Calculated properties

* amorphous SiO2 with a surface OH density of 4.1 nm⁻², etch step (*O)3SiF + CHF3(g) → (*O)2SiF2 + *OCHF2 (CHF3 breaking the Si-O back bond), reacting Si: initial d(Si-F) = 1.58 Å, d(Si-O) = 1.60, 1.61, 1.63 Å, 1.63 Å bond broken, 1.45 nm² supercell: HSE06-D3(BJ)//r2SCAN+rVV10 with a ωB97M-V cluster correction (remark: r2SCAN+rVV10 missed its lab check on barriers; one patch of a glass that a learned potential made; one site of one small amorphous model; the reference surface relaxed to a lower form; the saddle may be that of another motion; the surface is metastable, as it has a lower form) Ea (from the adsorbed state) 2.39 eV, TS energy relative to isolated reactants 2.08 eV, Ea,rev 3.43 eV, overall energy barrier (largest rise from any state to a later one) 2.39 eV
* dimer-reconstructed Si(100)-(2×1) surface with each dimer atom capped by one H, etch step (*Si)2(*SiH)Si(OH) + H2O(g) + H2O(g) → (*Si)2Si(OH)2 + *SiH2 + H2O(g) (H2O breaking the Si-Si dimer bond, with a second H2O as the proton's relay), surface unit cell of 1.18 nm²: r2SCAN+rVV10 (remark: this method missed its lab check on barriers) Ea from the adsorbed state 1.27 eV, transition state energy with respect to the separated reactants 0.36 eV, reverse activation energy from the adsorbed products 1.73 eV
* Si0.5Ge0.5(100)-(2×1), with one Cl on each dimer atom, etch step (*Si)2(*SiCl)GeCl + Cl2(g) → (*Si)2GeCl2 + *SiCl2 (Cl2 breaking the Ge-Si dimer bond), at a site where one Ge atom starts bonded to Cl at 2.16, Si at 2.40, Si at 2.41, Si at 2.46 Å, 1.22 nm² cell: rev-vdW-DF2//r2SCAN+rVV10 (remark: r2SCAN+rVV10 missed its lab check on barriers; a lower path may exist; one random arrangement of the alloy) Ea from the adsorbed state 0.94 eV, transition state energy with respect to the separated reactants 0.76 eV, reverse reaction barrier 2.20 eV, overall barrier (largest rise from any state to a later one) 0.94 eV
* Ge(110) surface with each topmost Ge atom bonded to one H atom, etch step (*Ge)(*GeH)2GeH + HF(g) → (*Ge)(*GeH)2GeF + H2(g) (HF replacing H), 1.36 nm² supercell: HSE06-D3(BJ)//r2SCAN+rVV10 with a CCSD(T) cluster correction (remark: r2SCAN+rVV10 missed its lab check on barriers) Ea (from the adsorbed state) 1.81 eV, TS energy relative to isolated reactants 1.72 eV, reverse activation energy relative to the adsorbed products 2.02 eV
* amorphous Al2O3 with 7.2 OH per nm², reaction C3H9Si* + H2 → C3H10Si + H* at a full inhibitor layer of chlorotrimethylsilane (bound by SiMe3Cl + H* → SiC3H9* + HCl; 2.7 per nm²), 1.11 nm² cell: rev-vdW-DF2//r2SCAN+rVV10 (remark: r2SCAN+rVV10 missed its lab check on layers' densities and losses; one patch of a glass that a learned potential made; the slab has a lower form) activation barrier relative to the adsorbed state 2.28 eV, ETS relative to the separated reactants 2.19 eV, reaction energy from the separated reactants to the adsorbed products 1.00 eV, ΔEr for non-interacting reactants going to non-interacting products 1.26 eV, reaction energy for desorption of the gaseous product 0.27 eV
* amorphous Si3N4 with 4.3×10¹⁴ cm⁻² NH2 and 4.3×10¹⁴ cm⁻² NH, reaction N-H* + SiCl4 → N-SiCl3* + HCl, 1.16 nm² surface unit cell: r2SCAN+rVV10 (remark: this method missed its lab check on barriers; includes a surface proton's move; its edge-sharing tetrahedra may be unusually reactive; one patch of a glass that a learned potential made; the slab has a lower form) activation barrier relative to the adsorbed state 0.69 eV
* native copper oxide modeled as Cu2O(100) with 5.6 bridging OH nm⁻², reaction O-H* + RuO4 → O-RuO3(OH)*, 1.43 nm² surface unit cell: optB88-vdW//r2SCAN+rVV10 (remark: r2SCAN+rVV10 missed its lab check on barriers; a lower path may exist; a structure isn't fully relaxed; an electron probably moves on adsorption; its electronic state is in doubt; the path was followed in a higher electronic state) activation barrier relative to the adsorbed state 0.91 eV
* hydroxylated hexagonal La2O3(0001) (10.0 OH nm⁻²), reaction O-H* + MoO2Cl2 → O-MoO2Cl* + HCl (first ligand exchange), surface cell area 1.20 nm²: RPBE//r2SCAN+rVV10 (remark: r2SCAN+rVV10 missed its lab check on barriers; a higher saddle may lie on the way; a lower path may exist; the saddle covers only a later part of the step; the saddle may be that of another motion) activation energy relative to the initial point of the path 0.97 eV, ETS relative to separated reactants -0.74 eV, activation energy of the reverse reaction starting from an intermediate -0.20 eV, effective energy barrier including the desorption step (largest climb from any state to any later state) 1.17 eV
* InP(100)-(2×2), ending in P dimers with one H each, etch step *PH + HBr(g) → Br (on 2 In) + *PH-H (HBr splitting its H-Br bond), 1.39 nm² cell: RPBE//r2SCAN+rVV10 (remark: not checked against measurements) Ea from the adsorbed state 0.56 eV, transition state energy with respect to the separated reactants 0.54 eV, reverse reaction barrier 1.43 eV
* amorphous TiO2 with 4.1 OH/nm², reaction O-H* + RuO4 → O-RuO3(OH)*, 1.46 nm² surface unit cell: r2SCAN+rVV10 (remark: this method missed its lab check on barriers; one patch of a glass that a learned potential made) activation barrier relative to the adsorbed state 1.25 eV, ETS relative to the separated reactants 0.53 eV
* amorphous HfO2 with 6.7 OH/nm², reaction SiH3Me → SiH2Me* + H* (SiH3Me = methylsilane), 1.19 nm² surface unit cell: HSE06-D3(BJ)//r2SCAN+rVV10 (remark: r2SCAN+rVV10 missed its lab check on barriers; one patch of a glass that a learned potential made) activation barrier relative to the adsorbed state 0.83 eV, ETS relative to the separated reactants 0.10 eV
* bare silicon (001) wafer surface, 2×1 reconstructed, reaction BH3(g) → BH2* + H* (dissociative adsorption; BH2 goes to the Sn atom and H to the Si atom) at the two atoms of one dimer (bare Si and bare Sn), surface cell area 2.36 nm²: rev-vdW-DF2//r2SCAN+rVV10 (remark: r2SCAN+rVV10 missed its lab check on barriers) Ea from the adsorbed state 0.26 eV, ETS relative to separated reactants -1.21 eV, Ea,rev 0.24 eV
* clean Mo(110), reaction FC6H4NH2 → C6H5FN* + H* (by C-H scission), 1.12 nm² surface unit cell: optB88-vdW//r2SCAN+rVV10 (remark: r2SCAN+rVV10 missed its lab check on barriers) activation barrier relative to the adsorbed state 0.90 eV, ETS relative to the separated reactants -1.87 eV
* clean Cu(111), reaction Hthd → C11H19O2* + H* (by C-H scission; Hthd = 2,2,6,6-tetramethyl-3,5-heptanedione (enol)), 1.48 nm² surface unit cell: optB88-vdW//r2SCAN+rVV10 (remark: r2SCAN+rVV10 missed its lab check on barriers) activation barrier relative to the adsorbed state 1.56 eV, ETS relative to the separated reactants 0.63 eV